First-principles data

LAK with a full core hole on r²SCAN geometries run on amorphous InZnO_x (In/Zn = 2/1), O atom (of a hydroxyl; neighbours In at 2.13 Å (which has 5 O), Zn at 2.25 Å (4 O), In at 2.28 Å (6 O); H at 1.018 Å; 1.02 Å from the defect) at interstitial H (charge +1; as a hydroxyl; nearest metals In at 2.5 Å, In at 2.6 Å, Zn at 2.7 Å, In at 2.8 Å and Zn at 2.9 Å), spectrum broadened by 1 eV, photon energies calibrated using the experimental ZnO peak (remark: not checked against measurements; a learned potential made the glass) finished: peak cross-section of the O K-edge absorption (1st of 2 peaks) = 0.86 Mb, peak cross-section of the O K-edge absorption (2nd of 2 peaks) = 1.30 Mb